Task: estimate the r2SCAN-D4//PBE0-D3(BJ) result for the gas-phase reaction RhCp(CO)(NMe3) → RhCp(NMe3) + CO (remark: not checked against measurements).
Answer: bond dissociation enthalpy at 298 K 249.3 kJ/mol

Q: What does r2SCAN+rVV10 give for Cu(100) with Pb in a quarter of its top layer (remark: the added element's arrangement is assumed)?
A: The work function is 4.18 eV.

Q: What does r2SCAN-D4//PBE0-D3(BJ) give for the gas-phase reaction GeH3(OEt) → GeH2(OEt) + H?
A: The bond dissociation enthalpy at 298 K is 332.9 kJ/mol.

Q: What does rev-vdW-DF2 give for the formation of CH3CH(CH3)CH3* and Ta(CH3)3Cl* from Ta(CH3CH(CH2)CH3)(CH3)3Cl* and H* on the Al termination of Al3Ta(110) (remark: this method missed its lab check; a lower minimum lies just before the saddle)?
A: The activation barrier from the separately adsorbed reactants is 0.57 eV.

Task: estimate the harmonic transition-state theory on RPBE//rev-vdW-DF2 result for the reaction Al(CH3CH(CH2)CH3)2(EtCp)* → Al(CH3CH(CH2)CH3)(EtCp)* + CH3CH(CH2)CH3* on Al/Co-terminated CoAl(110) (remark: the program warned about an electronic state).
Answer: log10 of the forward rate constant in s⁻¹ (200 °C) 9.5, log10 of the forward rate constant in s⁻¹ (300 °C) 10.0, log10 of the forward rate constant in s⁻¹ (400 °C) 10.4, log10 of the backward rate constant in s⁻¹ (300 °C, per site at unit coverages) 3.1 and log10 of the reaction probability per collision from the gas (300 °C) -7.4

Q: What does ωB97M-V//ωB97X-D3(BJ) give for GaF⁺ formation from gaseous GaFCl⁺ by neutral loss of Cl (remark: not checked against measurements)?
A: The dissociation energy at 0 K is 3.79 eV.

Task: estimate the ωB97M-V//ωB97X-D3(BJ) result for the oxidative addition reaction RhCl(CO) + CH3CH2I → Rh(C2H5)ClI(CO) in the gas phase.
Answer: Eckart tunneling factor at the highest transition state (100 °C, singlet path) 1, Eckart tunneling factor at the highest transition state (200 °C, singlet path) 1, Eckart tunneling factor at the highest transition state (300 °C, singlet path) 1 and Eckart tunneling factor at the highest transition state (400 °C, singlet path) 1

Q: What does rev-vdW-DF2 give for skutterudite IrP3 (space group Im-3, #204)?
A: The volume is 16.4 Å³/atom.

Task: estimate the PBEsol ΔSCF on HSE06 geometries result for a Zn atom (bonded to 4 O at 1.94 to 2.05 Å; 2.8 Å into the amorphous InGaZn4O7 from the interface) in a stack of a-Al2O3/a-InGaZn4O7 stack (remark: atoms' shifts narrowly missed their lab check; one small model of the interface).
Answer: core-level Zn 2p binding-energy shift (relative to the mean line inside the amorphous InGaZn4O7) 0.46 eV, initial-state part of the Zn 2p shift (relative to the mean line inside the amorphous InGaZn4O7) 0.41 eV and final-state (screening) part of the Zn 2p shift (relative to the mean line inside the amorphous InGaZn4O7) 0.05 eV

Task: estimate the ωB97M-V//ωB97X-D3(BJ) result for gaseous Pb(OH) (name: hydroxolead).
Answer: Pb 6p share of the extra electron's orbital in the relaxed anion 93 %, O 2p share of the extra electron's orbital in the relaxed anion 6 % and root-mean-square radius of the extra electron's orbital in the relaxed anion 2.3 Å

Task: estimate the r2SCAN+rVV10 result for a single Co adatom on free-standing pristine monolayer h-BN under 2% biaxial tensile strain (TS for passing through the sheet).
Answer: deformation energy of the sheet 8.66 eV

Q: What does binary-encounter-Bethe (BEB) theory on Hartree-Fock orbitals with an ωB97M-V threshold give for gaseous IF4 (name: iodine tetrafluoride) (remark: not checked against measurements)?
A: The peak total electron-impact ionization cross section is 7.17 Å² and the electron energy at the peak of the ionization cross section is 114 eV.

Q: What does HSE06+rVV10 on r2SCAN+rVV10 geometries give for one palladium atom on an unsupported, defect-free hexagonal bilayer of SiO2 (adsorption configuration, supercell of 84 atoms excluding the adatom)?
A: The highest filled level relative to the vacuum (on the atom's side) is -6.27 eV and the lowest empty level relative to the vacuum (on the atom's side) is -3.14 eV.

Task: estimate the CCSD(T)//ωB97X-D3(BJ) result for the gas-phase dissociation Sn(iPr) → Sn + iPr (remark: not checked against measurements; an atom's spin-orbit lowering may be too small).
Answer: bond dissociation energy at 0 K 1.89 eV

Task: estimate the LDA result for Be-doped rock-salt MgO (1 Be replacing Mg in 16 formula units) ((001) film at +1% biaxial strain, space group Cm, pseudocubic axes a ≤ b, single domain at 0 K and fixed strain) (remark: the same calculation in r2SCAN+rVV10 missed its lab check; r2SCAN+rVV10 misses the rise in permittivity seen in real (Be,Mg)O films).
Answer: mean static permittivity 10.2, static permittivity normal to the film 9.29, static permittivity along a 10.7, static permittivity along b 10.7 and static permittivity along c 9.29

Task: estimate the harmonic transition-state theory on r2SCAN+rVV10//rev-vdW-DF2 result for the elementary step BH3* → BH2* + H* on Cl-covered Ru(0001) with 5.9 preadsorbed Cl atoms per nm² (surface cell area 1.02 nm²) (remark: the same calculation in rev-vdW-DF2 missed its lab check on clean surfaces' barriers; any barrier to entering the layer is left out).
Answer: log10 of the reaction probability per collision from the gas (300 °C, if the layer doesn't block it) 0.0